Calculated properties

With vdW-DF-C09, we obtain for cubic Pd3Cd7 (space group Im-3m) an electronic DOS in a window of about ±0.4 eV centered on the Fermi energy of 0.379 states/eV per atom.

Calculations on NaNb4O5F (space group P4/mmm) (-1% biaxial strain in the (001) plane) with r2SCAN yield an electronic DOS in a window of about ±0.4 eV centered on the Fermi energy of 0.203 states/eV per atom, an elastic strain energy of 4.556 meV/atom and a direction-averaged in-plane stress σip (positive for tension) of -5.363 GPa.